(100)-oriented Mg2ScCu surface (No. 139), thickness t = 4.5 Å by hybrid DFT (HSE06) (remark: doubtful: it includes the strain energy of another functional's geometry) -> surface energy 1.04 J/m2
Na7Ag5Sb4O16 (No. 3) by DFT (PBEsol) (remark: doubtful: the cell and its end members may not have kept one structure) -> energy of mixing from Ag3SbO4 and Na3SbO4 in the P4122 structure -21.53 meV/atom
half-Heusler MgPdSb (F-43m), (110) surface, 11.1 Å film by DFT (r2SCAN) -> surface energy 0.94 J/m2
Ca3Mg2In2 (No. 71) by SevenNet-0 (machine-learned potential) -> lowest optical phonon at the zone centre (negative if imaginary) 40.33 cm⁻¹
GeSi5C5Sn (No. 6), Bi_Sn defect, on 1 of 4 sublattice sites by DFT (r2SCAN) -> substitution energy 2.68 eV
GaAl5As5Sb (P3m1) by GAM -> computed gap between filled and empty levels 0.152 eV
KScSe2 (No. 166), Se_i⁰ defect, 28-site supercell, all Δμ = 0 relative to the elemental phases by optB88-vdW (remark: doubtful: it includes the strain energy of another functional's geometry) -> formation energy 1.95 eV
MgGaAs (No. 5) by DFT (PBEsol) -> volume 22.2 Å³/atom
V5Ga2Si (No. 69), v_Ga⁰ defect, 32 atoms/cell by r²SCAN+SOC -> density of states within about 0.4 eV of the Fermi level 0.617 states/eV per atom
SnS2 (No. 36) by r²SCAN+D3(BJ) -> lattice constant a 3.658 Å, lattice constant b 6.337 Å, lattice constant c 11.90 Å, density 4.402 g/cm³, mean distance to the nearest neighbour 2.569 Å, mean distance from Sn to its 6 nearest neighbours 2.569 Å [measured: SnS2 (hexagonal, P-3m1): density 4.5 g/cm³]
RbLiSiF6 (P312), neutral F vacancy, 27-atom cell by DD-r²SCANH -> computed widest gap near the Fermi level 7.080 eV, computed gap between filled and empty levels 5.898 eV, net spin moment of the cell 1 μB, largest spin moment on one atom 0.236 μB
CaRhSiN (P4/nmm), (100) surface, 3.9 Å film by hybrid DFT (HSE06) -> electron affinity 3.24 eV